Simulation summary

| formula | symmetry | functional | ΔEf [eV/atom] |
|---|---|---|---|
| Mg₃ZnO₄ | P4/mmm | r2SCAN | -2.6 |